We ran GGA-PBE on Pd2Ru2GeSi [P-6m2] (remark: doubtful: it includes the strain energy of another functional's geometry) and found that its heat of formation is -0.11 eV/atom. We ran r²SCAN on Ba₂RuSnO₆ [Fm3̄m] (under an applied pressure of 6 GPa) and found that its net magnetic moment μ is 0.20 μ_B/atom. Measurements on AlP (F-43m) find a formation enthalpy of -164.5 kJ/mol, or -0.8525 eV/atom (298 K, relative to white phosphorus). We ran GGA-PBEsol on aluminum phosphide [P-6m2, hexagonal] and found that its heat of formation is -0.17 eV/atom. When TiSi$_2$O$_6$ [C2, monoclinic] (-1% biaxial strain parallel to (100)) is calculated with r²SCAN, the calculated direct band gap is 4.862 eV.